r²SCAN+U predicts that La3WO7 in P2_1/m, #11 has an effective mass of electrons of 2.20 m_0.

r²SCAN gives CaMg2Ti2O7 in Imm2 a computed E_gap of 2.78 eV.

r²SCAN predicts that KLi6PtO6 in R-3m, #166 has a saturation magnetic polarisation J_s of 0.085 T and a spin polarization at the Fermi level of -100 %.

r²SCAN+rVV10 predicts that C22H18Cl2N2Pd in P-1, #2 has a N 2p electron count per atom (filled states) of 3.5, a DOS-weighted average of E − E_VBM over occupied N 2p states of -5.54 eV, a H 1s electron count per atom (filled states) of 0.7, a DOS-weighted average of E − E_VBM over occupied H 1s states of -6.01 eV, a Pd 4d electron count per atom (filled states) of 8.7 and a DOS-weighted average of E − E_VBM over occupied Pd 4d states of -1.59 eV.